Mg8Pt2In in C2/m | DFT-r2SCAN | colour CIELAB (L*) 89 | colour CIELAB (a*) 0.00 | colour CIELAB (b*) 4 | colour CIELAB (C*) 4
Ba2Ca6Pt in Fm-3m | DFT-r2SCAN | colour CIELAB (L*) 82 | colour CIELAB (a*) -8 | colour CIELAB (b*) 11 | colour CIELAB (C*) 13
Pr3AlN in Pm-3m | r2SCAN+rVV10 | colour CIELAB (L*) 81 | colour CIELAB (a*) -1 | colour CIELAB (b*) 6 | colour CIELAB (C*) 6
CaLa5Pt6 in Immm | DFT-r2SCAN | colour CIELAB (L*) 75 | colour CIELAB (a*) 0.00 | colour CIELAB (b*) 3 | colour CIELAB (C*) 3
FeOs2Be3 in P6_3/mmc | DFT-r2SCAN | colour CIELAB (L*) 82 | colour CIELAB (a*) 1 | colour CIELAB (b*) 4 | colour CIELAB (C*) 4
Ta4Mo3Pt in Pmmm | DFT-r2SCAN | colour CIELAB (L*) 83 | colour CIELAB (a*) -2 | colour CIELAB (b*) 7 | colour CIELAB (C*) 8
Ho2AlSi2 in Immm | DFT-r2SCAN | colour CIELAB (L*) 76 | colour CIELAB (a*) -1 | colour CIELAB (b*) 1 | colour CIELAB (C*) 1
MgIn3Ga2 in C2/m | DFT-r2SCAN | colour CIELAB (L*) 93 | colour CIELAB (a*) 0.00 | colour CIELAB (b*) -1 | colour CIELAB (C*) 1
LaNiIn in P-62m | DFT-r2SCAN | colour CIELAB (L*) 78 | colour CIELAB (a*) 4 | colour CIELAB (b*) -1 | colour CIELAB (C*) 4
SrYPt2 in Pmn2_1 | DFT-r2SCAN | colour CIELAB (L*) 74 | colour CIELAB (a*) 5 | colour CIELAB (b*) 1 | colour CIELAB (C*) 5
La3Pd2Zn2Ge4 in Immm | DFT-r2SCAN | colour CIELAB (L*) 75 | colour CIELAB (a*) -2 | colour CIELAB (b*) -1 | colour CIELAB (C*) 3
NbRuPtCu in Pmmm | DFT-r2SCAN | colour CIELAB (L*) 84 | colour CIELAB (a*) 0.00 | colour CIELAB (b*) 0.00 | colour CIELAB (C*) 0.00